r²SCAN run on Si2 W1 (space group I4/mmm), C11b structure, in shear on (013) along [100], other stresses relaxed finished: shortest W–Si bond length at peak stress among bonds present in the unstrained crystal = 2.48 Å, length of the longest original W–Si bond at the stress maximum = 2.97 Å, minimum Si–Si distance at maximum stress among atoms that are neighbors in the unstrained crystal = 2.44 Å, maximum Si-Si distance at maximum stress among pairs that are neighbors at zero strain = 2.83 Å